a 2-atom Ru cluster on Si(100)-(2×1), with one Cl on each dimer atom, lowest form found, including any reaction with the surface; r²SCAN+rVV10 (remark: this method missed its lab check; may include a change of the surface itself; an atom lies within the surface; it reacts with the surface, and a lower structure may well be missing); energy per atom relative to the bulk metal 1.59 eV; binding energy per atom against free atoms (positive if bound) 5.08 eV